{"compound": "a single Cu adatom on Cu(100) with Au in a quarter of its top layer", "method": "transition-state theory on r²SCAN+rVV10", "remark": "not checked against measurements; the added element's arrangement is assumed; the prefactor is assumed, and may be tenfold off", "single-path rate of place exchange between adatom and surface atom at 25 °C [s⁻¹]": 390, "single-path rate of place exchange between adatom and surface atom at 100 °C [s⁻¹]": 40000, "single-path rate of place exchange between adatom and surface atom at 250 °C [s⁻¹]": 7.6e+06, "single-path rate of place exchange between adatom and surface atom at 400 °C [s⁻¹]": 1.4e+08}
{"compound": "single Cu adatom on one pseudomorphic layer of Ag grown on Mo(110)", "method": "transition-state theory on RPBE with r²SCAN+rVV10's prefactor", "remark": "not checked against measurements; the clean slab's structure differs between functionals; the added element's arrangement is assumed; the prefactor is assumed, and may be tenfold off", "single-path rate of place exchange between adatom and surface atom at 25 °C [s⁻¹]": 3700, "single-path rate of place exchange between adatom and surface atom at 100 °C [s⁻¹]": 220000, "single-path rate of place exchange between adatom and surface atom at 250 °C [s⁻¹]": 2.2e+07, "single-path rate of place exchange between adatom and surface atom at 400 °C [s⁻¹]": 2.9e+08}
{"compound": "single Cu adatom on the Ta(110) surface alloy with 25 at.% Au in the outermost layer", "method": "transition-state theory on r²SCAN+rVV10", "remark": "not checked against measurements; the added element's arrangement is assumed; the prefactor is assumed, and may be tenfold off", "single-path rate of place exchange between adatom and surface atom at 25 °C [s⁻¹]": 0.00025, "single-path rate of place exchange between adatom and surface atom at 100 °C [s⁻¹]": 0.40, "single-path rate of place exchange between adatom and surface atom at 250 °C [s⁻¹]": 1900, "single-path rate of place exchange between adatom and surface atom at 400 °C [s⁻¹]": 200000}